Within DFT-r2SCAN, monoclinic Mg2Pd8Sn (space group No. 12) is found to have an average atomic basin volume of magnesium from Bader analysis of 5.5 Å3, an average atomic basin volume of palladium from Bader analysis of 18.1 Å3 and an average atomic basin volume of tin from Bader analysis of 15.5 Å3.